DFT results

Calculations on orthorhombic Ti5Pd6Al [Immm, no. 71] with EAM (force field) (remark: doubtful: it relaxed to a cell whose proportions differ from the given one's by over 8%) yield a Hill-averaged shear modulus GH of 31.89 GPa, a Hill Young's modulus EH of 87.52 GPa, a Γ-point frequency of the computational cell's topmost phonon branch of 264.1 cm^-1, a Poisson's ratio (Voigt–Reuss–Hill average) of 0.372, a vL (polycrystal) of 4.541 km s⁻¹ and a transverse acoustic velocity vT in polycrystalline form of 2.050 km s⁻¹. Calculations on Ba2CaCdTi2Se8 [Pm] with DFT-LDA (remark: doubtful: it includes the strain energy of another functional's geometry) yield a BaCdTiSe4–BaCaTiSe4 mixing energy (P21/m endmembers as reference) of 18.22 meV atom⁻¹. Calculations on the neutral Cl vacancy (V(Cl)) (site 1 of 2) in monoclinic Mn2Cl2BrI [Cm, no. 8] (calculated in a cell of 24 atoms) with r2SCAN meta-GGA yield a net spin magnetisation per cell of 1 μ_B and a largest atomic spin magnetic moment of 4.528 μ_B. With HSEsol, we obtain for a sheet of MnTe2 [P-3m1] (3 layers) (remark: doubtful: this k-mesh is coarse for a metal) a workfunction of 5.17 eV. With HISS, we obtain for the (100) face of CrB-type ZrSi (7.5 Å thick film) (remark: doubtful: it includes the strain energy of another functional's geometry) a surface energy of 2.59 J/m². Calculations on orthorhombic BaGa2Ge2 [Cmcm, no. 63] with HSE06 hybrid DFT yield a DOS within ~0.4 eV of EF of 0.121 states/eV per atom. With r2SCAN meta-GGA, we obtain for monoclinic Pd5Sn2 [C2/c, no. 15] a cell parameter a of 8.657 Å, a lattice constant b of 12.58 Å and a cell parameter along the c axis of 5.696 Å. With DFT (PBEsol), we obtain for an Al-on-Ga substitution (Al(Ga)) (next to 4 Sb) in triclinic Ga7P2As2Sb3 [P1, no. 1] (1 in every 14 substituted) a substitution energy of 0.06 eV.